With r2SCAN, we obtain for cubic NiAl (space group Pm-3m) (under a constant hydrostatic tension of 2 GPa, in tension along [100], other stresses relaxed, stress and strain counted from the hydrostatic state) a separation of the neighboring nickel atoms pulled apart most under tensile loading to 27.5% strain of 3.661 angstrom, a separation of the neighboring nickel atoms pulled apart most under tensile loading to 30% strain of 3.733 angstrom, a separation of the neighboring nickel atoms pulled apart most under tensile loading to 32.5% strain of 3.805 angstrom, a separation of the neighboring nickel atoms pulled apart most under tensile loading to 35% strain of 3.876 angstrom and a separation of the neighboring nickel atoms pulled apart most under tensile loading to 37.5% strain of 3.948 angstrom.